the gas-phase reaction Si(OMe)3(OEt) → Si(OH)(OMe)3 + C2H4
functional: transition-state theory on r²SCAN-D4//PBE0-D3(BJ)
remark: not checked against measurements
log10 of the HPL rate constant k∞ in s⁻¹ at 200 °C: -13.7
log10 of the HPL rate constant k∞ in s⁻¹ at 300 °C: -8.9
log10 of the HPL rate constant k∞ in s⁻¹ at 400 °C: -5.5